DFT results

formula	space group	theory	density of states within about 0.2 eV of the Fermi level [states/eV per atom]
Pt2AgGa2	P4/mbm	DFT-PBEsol	0.214